DFT results

At the DFT-r2SCAN level, wolframite-type ScTaO$_{4}$ (space group P2/c) ((010) in-plane biaxial strain of +1.5%) shows a lowest Γ-point phonon frequency excluding acoustic modes (imaginary reported as negative) of 112.3 cm^-1.

According to DFT-r2SCAN, Pb$_{3}$ZnSe$_{2}$Te$_{2}$ (space group R3m) has a heat of formation of -0.5 eV atom⁻¹.

According to DFT-r2SCAN, RbNaMgO$_{2}$ (space group C2/c) (pressure: 15 GPa) has a maximum distance from Mg to its first-shell neighbors of 1.937 Å and a volume change of -16.04 %.

According to LDA+U, CeFe2Si2 (space group I4/mmm) has a volume of 15 Å^3/atom.